DFT results

HfPdCuSi2 in I-4m2 / DFT-LDA (remark: doubtful: it includes the strain energy of another functional's geometry) / formation energy: -0.64 eV/atom
Ag9In5 in P3m1 / OFR2 (remark: doubtful: it includes the strain energy of another functional's geometry) / formation energy: 0.06 eV/atom
Bi₂Se₃O₁₀ in #15 / r2SCAN+rVV10 (remark: doubtful: it includes the strain energy of another functional's geometry) / formation energy: -1.09 eV/atom
Zr3VTe8 in R-3m, sheet, 1 layer / rVV10 / formation energy: -0.54 eV/atom
Y₂Si₃Ge₃ in #12 / r2SCAN meta-GGA / formation energy: -0.41 eV/atom
Ta-W-Cr compound Ta₄WCr in #123 / HSE06 hybrid DFT (remark: doubtful: it includes the strain energy of another functional's geometry) / formation energy: 0.11 eV/atom
PdCu19 in P4/mmm / MACE-MPA-0 (machine-learned potential) / formation energy: -0.02 eV/atom
Pt-Ag-Cu compound Pt₃AgCu₈ in #12 / GGA-PBEsol / formation energy: -0.08 eV/atom
LaCoBC in #9 / MACE-MPA-0 (machine-learned potential) / formation energy: -0.35 eV/atom
LiSO₃F in #12 / DFT-LDA (remark: doubtful: it includes the strain energy of another functional's geometry) / formation energy: -2.11 eV/atom
MgZnGa₄Se₆Te₂ in #5 / DFT-LDA / formation energy: -0.57 eV/atom
Sc4HfTiNb2Ge4 in I-42m / r2SCAN meta-GGA / formation energy: -0.75 eV/atom
magnesium zinc oxide Mg₄Zn₃O₇ in #160 / MACE-MPA-0 (machine-learned potential) / formation energy: -2.23 eV/atom
Hf2Pt2InSb in I-42d / HSE06 hybrid DFT (remark: doubtful: it includes the strain energy of another functional's geometry) / formation energy: -1.11 eV/atom
Mg₂Zn₄Se₄TeS in #8 / r2SCAN meta-GGA / formation energy: -0.99 eV/atom
sodium rhodium sulfide NaRhS₂ in #164 / rev-vdW-DF2 (remark: doubtful: it includes the strain energy of another functional's geometry) / formation energy: -0.87 eV/atom
lanthanum nickel antimonide La₄Ni₃Sb₈ in #115 / r2SCAN meta-GGA / formation energy: -0.89 eV/atom
Li₉SbAs₂ in #71 / r2SCAN meta-GGA / formation energy: -0.77 eV/atom
hafnium zirconium titanium nitride HfZr₂Ti₄N₇ in #160 / r2SCAN+SOC (remark: doubtful: it includes the strain energy of another functional's geometry) / formation energy: -1.90 eV/atom
Sn₃S₄Se₂ in #12 / r2SCAN+D3(BJ) / formation energy: -0.53 eV/atom
V-Fe-Ga compound VFeGa in #107 / GGA-PBEsol / formation energy: -0.25 eV/atom
MgZn₃SSe₃ in #156 / r2SCAN+SOC (remark: doubtful: it includes the strain energy of another functional's geometry) / formation energy: -1.01 eV/atom
Ag2Zn3Ga2 in C2/m / HSE06 hybrid DFT (remark: doubtful: it includes the strain energy of another functional's geometry) / formation energy: 0.03 eV/atom
Co2PtSi2 in P4/mbm / r2SCAN meta-GGA / formation energy: -0.40 eV/atom